GdReO4Br2 [#63]
functional: r2SCAN+rVV10
remark: the magnetic order is undecided
total magnetic moment per atom: 0.0 Bohr magnetons per atom